When orthorhombic ordered Cd0.75Hg0.25S (space group No. 25) is calculated with hybrid DFT (HSE06), the theoretical energy band gap is 1.62 eV.
We ran optB88-vdW on Ti3Mo13 (space group Amm2) and found that its theoretical energy band gap is 0.00 eV.
We ran SCAN+rVV10 on orthorhombic Ir3CuZn4 (space group No. 63) and found that its theoretical energy band gap is 0.00 eV.
When cubic Mo3Rh (space group No. 223) is calculated with hybrid DFT (HSE06), the theoretical energy band gap is 0.00 eV.
We ran HSE06+D3(BJ) on rhombohedral Al2NP (space group No. 160) (-0.8% isotropic strain within the (10-10) plane) and found that its theoretical energy band gap is 0.31 eV.
When B7N3P3As (space group Imm2) is calculated with SOGGA, the theoretical energy band gap is 0.17 eV.
When monoclinic BaAl2TiO6 (space group No. 14) (at 2.5 GPa) is calculated with rev-vdW-DF2, the theoretical energy band gap is 2.96 eV.
When rhombohedral RuPd2Si4 (space group No. 166) (lattice parameters set to RuNi2Si4 values) is calculated with DFT-PBEsol, the theoretical energy band gap is 0.00 eV.
We ran BLYP on Zn2RhAl3 (space group R-3m) (at 10 GPa) and found that its theoretical energy band gap is 0.00 eV.
We ran DFT-PBEsol on monoclinic Hf2Al2C3 (space group No. 12) (lattice parameters set to Hf2V2C3 values) and found that its theoretical energy band gap is 0.00 eV.
When trigonal Sr2YO3 (space group No. 164) (P3m1-ordered, unlike-pair fraction 17%) is calculated with DFT-PBEsol, the theoretical energy band gap is 0.00 eV.
We ran hybrid DFT (HSE06) on trigonal Mg3Zn3S4Se2 (space group No. 156) and found that its theoretical energy band gap is 3.08 eV.
When rhombohedral Hf2GaN (space group No. 160) is calculated with DFT-PBEsol, the theoretical energy band gap is 0.00 eV.
When rhombohedral Ca3Sc4O9 (space group No. 146) is calculated with DFT-PBEsol, the theoretical energy band gap is 3.99 eV.
We ran hybrid DFT (HSE06) on trigonal In2Ga4PSb5 (space group No. 156) and found that its theoretical energy band gap is 0.00 eV.
When cubic ReNiSn (space group No. 216) is calculated with DFT (r2SCAN), the theoretical energy band gap is 0.00 eV.
When tetragonal Ti2Ru2CoCuAl2 (space group No. 115) (P-4m2-ordered, unlike-pair fraction 33%) is calculated with hybrid DFT (HSE06), the theoretical energy band gap is 0.00 eV.
We ran DFT (r2SCAN) on orthorhombic Cu2MnSbS4 (space group No. 42) (parallel magnetic moments) and found that its theoretical energy band gap is 0.00 eV.
We ran DD-r²SCANH on monoclinic AlAu3O6 (space group No. 12) ([010] axis strained uniaxially by -0.5%) and found that its theoretical energy band gap is 2.36 eV.
When orthorhombic Sc4P2SbAsO16 (space group No. 71) is calculated with CAM-B3LYP, the theoretical energy band gap is 5.96 eV.
When SrCaAu2Pb2 (space group P-3m1) (on the lattice of SrCaAu2Sn2) is calculated with DFT-PBEsol, the theoretical energy band gap is 0.00 eV.
When trigonal Nb2WSi3C6 (space group No. 156) (+2% [1-100] uniaxial strain, lateral dimensions fixed) is calculated with hybrid DFT (HSE06), the theoretical energy band gap is 0.00 eV.
We ran PBEsol+DMFT on trigonal SrOsFeSe6 (space group No. 162) (remark: not the ground state) and found that its theoretical energy band gap is 0.00 eV.
We ran hybrid DFT (HSE06) on monoclinic Sr6LiMgIn4 (space group No. 12) (-1.5% [100] uniaxial strain, lateral dimensions fixed) and found that its theoretical energy band gap is 0.00 eV.